Q: What does transition-state theory on optB88-vdW//r²SCAN+rVV10 give for MoO2Cl2 adsorbed on a full inhibitor layer of (dimethylamino)trimethylsilane (bound by SiMe3(NMe2) + H* → SiC3H9* + C2H7N; 0.7 per nm²) on methyl-functionalized amorphous SiO₂ (model of SiOCH) with 2.8 Si-CH₃/nm² and 1.4 OH/nm² (simulation cell cross-section 1.45 nm²) (remark: not checked against measurements; one patch of a glass that a learned potential made; the slab may have a lower form; with estimated vibrations)?
A: The log10 of the rate constant of molecular desorption in s⁻¹ (250 °C) is 11.8 and the log10 of the rate constant of molecular desorption in s⁻¹ (400 °C) is 12.8.